With PBEsol, we obtain for ZrV₃C₄ [R3̄m, #166] a bulk modulus of 296 GPa. With LDA, we obtain for BaPt₄Pd₈ [C2/m, #12] a density of states within about 0.4 eV of the Fermi level of 1.268 states/eV per atom. Calculations on the neutral Vac_As defect (site 1 of 4) in InGa₆As₄Sb₃ [P1, #1] (28-atom supercell, referenced to the pure elements) with optB88-vdW (remark: doubtful: it includes the strain energy of another functional's geometry) yield a defect formation energy of 2.35 eV. With PET-MAD-S 1.6 (machine-learned potential), we obtain for a (100) slab of Fr₄RbBr₅ [Immm, #71] (7.7 Å thick) a surface energy of 0.16 J/m2. With r²SCAN, we obtain for a (101̄0) slab of Sc₃RhAl₃Sn₂ [P6̄2m, #189] (18.0 Å thick) a surface energy of 1.11 J/m2. With r²SCAN+rVV10, we obtain for the As_Sn defect (site 2 of 6) in Sn₃Ge₄ [P1, #1] (site fraction 1/12) a density of states within about 0.4 eV of the Fermi level of 0.159 states/eV per atom. Calculations on CaLaPdCu [Pm, #6] with r²SCAN yield a density of states within about 0.4 eV of the Fermi level of 0.645 states/eV per atom, a shear modulus (Hill average) of 19.34 GPa, a Young's modulus (Hill average) of 51.75 GPa, a Poisson's ratio (Hill average) of 0.338, a longitudinal speed of sound in a polycrystal of 3.654 km/s and a transverse speed of sound in a polycrystal of 1.809 km/s. With N12, we obtain for the (11-20) surface of SrScPt2Ga2 [P-3m1] (8.8 Å film) (remark: doubtful: it includes the strain energy of another functional's geometry) a surface energy of 1.22 J/m2. With r²SCAN, we obtain for the Ga_Zn defect in MgZnSn [Cmc2₁, #36] (site fraction 1/8) a lattice constant a of 4.497 Å, a lattice constant b of 7.776 Å, a lattice constant c of 7.324 Å, a mean distance from the doped site to its 7 nearest neighbours of 2.833 Å and a change in volume per atom of 1.023 %. Calculations on a neutral P vacancy (site 5 of 5) in Ga6NP5 [P3m1] (48-atom cell) with r²SCAN (remark: doubtful) yield a net spin moment of the cell of 0.333 μB and a largest spin moment on one atom of 0.042 μB. With r²SCAN+rVV10, we obtain for the Sn_Ti defect in B2 TiRu (site fraction 1/16) a density of states within about 0.4 eV of the Fermi level of 0.215 states/eV per atom. With HSE03, we obtain for a (110) slab of inverse Heusler Mn₂CoSb (6.3 Å thick) (remark: doubtful) a work function of 4.10 eV. With LAK, we obtain for a (110) slab of LaBiO₂Se [P2₁/m, #11] (10.3 Å thick) an ionization energy of 5.32 eV. Calculations on MoNbSe₄ [Pmma, #51] with r²SCAN+D3(BJ) yield an energy of formation of -0.86 eV/atom. With rMS-RPBEl, we obtain for the (110) surface of NbAu2Ag [P4/mmm] (6.1 Å film) a work function of 4.40 eV. Calculations on the neutral Vac_La defect in NaLa₂FeO₆ [R3̄, #148] (30 atoms per supercell) with PBEsol+DMFT yield a largest lasting moment of a d shell in the paramagnet of 2.855 μB and a largest instantaneous moment of a d shell of 3.119 μB.